1. rhombohedral Mn3Sn2S2 (manganese tin sulfide) [R-3m, No. 166]: r2SCAN distance between the nearest manganese and sulfur atoms 2.30 Å, distance between the nearest manganese and tin atoms 2.82 Å, distance between the nearest tin and sulfur atoms 2.94 Å